Simulation summary

Task: estimate the HSE06 result for Ni3AgCo2Sn2 (Pm).
Answer: average DOS within approximately ±0.4 eV of the Fermi level 0.317 states/eV per atom, spin polarisation of the electronic states near the Fermi level -7.87 % and largest local magnetic moment (spin contribution) 1.924 μ_B

Q: What does MACE-MPA-0 (machine-learned potential) give for boron-site germanium (Ge_B) (site 2 of 2) in Al2B3N5 (#44) (1 out of 15)?
A: The substitutional energy is 2.8 eV.